Simulation summary

Cd5HgO6 in C2/m, no. 12, ε_biax = +1.6% in the (001) plane
functional: optB88-vdW
DOS near EF (about ±0.4 eV): 0.308 states/eV per atom
strain energy per atom: 4.202 meV per atom
half-trace of the in-plane stress tensor (compression negative): 3.029 GPa

ScB12 in Fm-3m, no. 225
functional: r2SCAN-L
DOS near EF (about ±0.4 eV): 0.082 states/eV per atom

Al5S6 in C2/m, no. 12, constrained to the Sc5S6 lattice
functional: GGA-PBEsol
DOS near EF (about ±0.4 eV): 0.246 states/eV per atom

Co2Al5 in R-3m, no. 166, ferromagnetic
functional: mTASK
DOS near EF (about ±0.4 eV): 0.437 states/eV per atom
electron spin polarization in an energy window around EF: -32.75 %
highest spin magnetic moment among all atomic sites: 1.047 Bohr magnetons

Ti5Mo3C2N2 in C2, no. 5, +6.75% shear deformation between [100] and [010]
functional: optPBE-vdW
DOS near EF (about ±0.4 eV): 0.654 states/eV per atom
strain energy per atom: 16.04 meV per atom
τ: 6.112 GPa

V11Mo in Immm, +1.5% uniaxial strain along [010], other dimensions held
functional: r²SCAN
DOS near EF (about ±0.4 eV): 1.502 states/eV per atom
strain energy per atom: 2.734 meV per atom
stress along the uniaxial loading direction (positive for tension): 4.202 GPa

Mo10B4AsP in I422, -1% uniaxial strain along [100]
functional: LDA
DOS near EF (about ±0.4 eV): 0.660 states/eV per atom

SrCoGaO6 in P-31c, no. 163
functional: WC
DOS near EF (about ±0.4 eV): 0.575 states/eV per atom
electron spin polarization in an energy window around EF: -90.38 %
highest spin magnetic moment among all atomic sites: 1.379 Bohr magnetons